BiSb3Se2Te4 [Cm], (010) surface, 8.4 Å film by DFT-PBE => surface formation energy 0.23 J/m2
In5GaAsN5 [Cm] by DFT-r2SCAN => calculated energy band gap 0.00 eV
MgCd2Te3(11-20) [P3m1], 9.3 Å film by HSE06@PBE => calculated energy band gap 2.34 eV
inverse spinel Cd2SnO4 [Imma], F substituting for O (next to 3 Cd and 1 Sn), 1 in 16 by DFT-PBE => energy of substitution -0.99 eV